hexagonal La$_{12}$PdAuIn$_{4}$ (P$\bar{6}$2m, #189)
functional: HSE
remark: doubtful: the cell and its end members may not have kept one structure
mixing enthalpy with respect to P$\bar{6}$2m La$_{6}$PdIn$_{2}$ and P$\bar{6}$2m La$_{6}$AuIn$_{2}$: -4.300 meV atom⁻¹